Computed values

Within r2SCAN+rVV10//rev-vdW-DF2, the reaction Mo((CH3)3CN)* → Mo(CH3C(CH2)(CH3)N)* + H* on Mo(321) (remark: the same calculation in rev-vdW-DF2 missed its lab check) is found to have an activation energy from the adsorbed reactant of 0.78 eV.

the reaction Me-amd* → CH3NC(CH3)NCH2* + H* on Ru(10-15) (Me-amd: N,N'-dimethylacetamidinate) was studied in r2SCAN+rVV10//rev-vdW-DF2 (remark: the same calculation in rev-vdW-DF2 missed its lab check), where its activation energy from the adsorbed reactant equals 0.70 eV.